First-principles data

With vdW-DF3-opt2, we obtain for BaIr$_2$As$_2$ (space group I4/mmm) a lowest optical phonon at the zone centre (negative if imaginary) of 79.72 cm⁻¹.

With WC, we obtain for Ga$_5$P$_3$Sb$_2$ (space group I$\bar{4}$m2) a theoretical band gap of 0.34 eV.

Calculations on Bi$_3$GaO (space group Pm$\bar{3}$m) with DFT-r2SCAN (remark: doubtful; without LO-TO splitting) yield a top optical phonon of 80 cm-1.

Calculations on Mg$_2$HfZn$_3$ (space group P4/mmm) with PET-OMAD-S (machine-learned potential) yield an energy of formation of -0.14 eV/atom.

Calculations on TiTaMoIr (space group F-43m) with DFT-PBEsol yield a lowest optical phonon at the zone centre (negative if imaginary) of 162.5 cm⁻¹, an electron-phonon coupling constant λ of 0.168 and an electrons' mean free path at 300 K of 22.25 nm.

Calculations on Ca$_5$MgGe$_2$O$_2$ (space group Imm2) with TPSS (remark: doubtful: it includes the strain energy of another functional's geometry) yield an energy of mixing from Ca3GeO and Mg3GeO in the Imma structure of 12.31 meV/atom.

Calculations on CaAg$_5$In (space group I$\bar{4}$m2) with DFT-r2SCAN yield a resistivity from phonons at 300 K (in the basal plane) of 15.75 μΩ cm, a resistivity from phonons at 300 K (along c) of 17.38 μΩ cm, an electron-phonon coupling constant λ of 0.401 and an electrons' mean free path at 300 K of 9.820 nm.

With WC, we obtain for YNi$_3$Al$_4$ (space group Im$\bar{3}$m) a density of states within about 0.4 eV of the Fermi level of 0.961 states/eV per atom.

With DFT-PBEsol, we obtain for Pd$_5$Ge$_7$ (space group I4mm) a volume of 17.1 Å³/atom.

Calculations on NaInS (space group Cmcm) with DFT-HSE06 yield a theoretical band gap of 0.00 eV.

Calculations on AgCuGa$_2$ (space group Pmm2) with PET-OMAD-S (machine-learned potential) yield a lowest optical phonon at the zone centre (negative if imaginary) of 31.87 cm⁻¹.

With PET-OMAD-S (machine-learned potential), we obtain for Ag$_2$CdGeTe$_2$Se$_2$ (space group C2) an energy of formation of -0.17 eV/atom.

With DFT-r2SCAN, we obtain for BiGaO3 (space group Cm) (at 3 GPa) a lattice constant a of 5.216 Å, a lattice constant b of 5.199 Å, a lattice constant c of 4.651 Å, a density of 8.609 g/cm³, a mean distance to the nearest neighbour of 1.947 Å and a shortest distance from O to its first shell of neighbours of 1.820 Å.

Calculations on BaRh$_2$Cd (space group R$\bar{3}$m) with DFT-PBEsol (remark: doubtful) yield a mean Fermi velocity of 2.471 10⁵ m/s.

Calculations on Pd$_2$In (space group Fd$\bar{3}$m) (using the Ni$_2$In cell parameters) with DFT (LDA) yield a density of states within about 0.2 eV of the Fermi level of 0.582 states/eV per atom.

Calculations on BaSr3Zn2 (space group P4mm) with DFT-HSE06 yield a bulk modulus of 16 GPa.